DFT results

GGA-PBEsol predicts that Pt4ScMgGe2 (Amm2) has an E_f of -0.81 eV per atom.
GGA-PBEsol predicts that VTiMgO4 (Cm) (remark: not the ground state) has an E_f of -2.66 eV per atom.
PET-OMAD-S (machine-learned potential) predicts that Zn4NaAs3 (R-3m) has an E_f of -0.22 eV per atom.
PET-OMat-S (machine-learned potential) predicts that W3NbC4 (Fmm2) has an E_f of -0.20 eV per atom.
SevenNet-0 (machine-learned potential) predicts that AuHfF6 (R-3) has an E_f of -2.61 eV per atom.
HSE predicts that Hf10PdPt (C2/m) has an E_f of -0.23 eV per atom.
LDA gives Sn2NiPd4Au (Amm2) (remark: doubtful: it includes the strain energy of another functional's geometry) an E_f of -0.32 eV per atom.
r²SCAN predicts that AgCuAlInSe4 (I-4) has an E_f of -0.63 eV per atom.
SOGGA gives GeTe3 (P21/m) (remark: doubtful: it includes the strain energy of another functional's geometry) an E_f of 0.02 eV per atom.
OFR2 predicts that Ag2Ir2Ca3SrN2 (Pmma) (remark: doubtful: it includes the strain energy of another functional's geometry) has an E_f of -0.59 eV per atom.
HSE predicts that Os2B3 (P63/mmc) has an E_f of -0.32 eV per atom.
MS2 gives Mg4PdPt2 (R-3m) (remark: doubtful: it includes the strain energy of another functional's geometry) an E_f of -0.66 eV per atom.